Calculated properties

formula & system & theory & remark & pre-reaction adsorption energy, negative when bound [eV] & energy of the separated products relative to the separated reactants [eV] & reaction energy from separated reactants to adsorbed products, before desorption [eV] & energy of desorption of the gaseous product [eV] \\
\hline
α-cristobalite SiO$_2$(101) terminated by 4.9 non-geminal single silanol groups per nm² & reaction O-H* + Mn(MeCp)(CO)3 → O-Mn(CO)3* + MeCpH (first ligand exchange), periodic surface cell, 1.63 nm² & r2SCAN+rVV10 & not checked against measurements & -0.81 & 1.74 & 0.93 & 0.81 \\